Computed values

ordered Sn0.25Ge0.25Si0.5O2 [Pm] (-2% biaxial strain in the (010) plane) was studied in DFT (PBE), where its longest O–X distance (X = first-shell neighbor) equals 2.060 Å and its εzz (z normal to the (010) plane) equals 1.356 %. ordered Hg0.25Zn0.75Se0.5Te0.5 [Pm] was studied in MACE-MPA-0 (machine-learned potential), where its volume equals 28.2 Å3/atom. Within DFT (PBEsol), a sheet of InSe (+0.8% uniaxial strain in its plane, at right angles to a shortest lattice vector) is found to have an ionisation energy of 5.99 eV. Within hybrid DFT (HSE06), AsSb3STe5 [R3m] is found to have a computed smallest direct gap of 0.499 eV.